Calculated properties

Crystal  System  Functional  Remark  Cleavage work within the Al$_{3}$Sc film or substrate, leaving its interfacial layer attached [J/m²]
the coincidence interface of Al3Sc(111) with Ti(0001)  matched at 1:4 surface cells, rotated by 0°, Ti strained by -1.6% and -1.6%  DFT-PBEsol  not checked against measurements; an idealized interface  2.74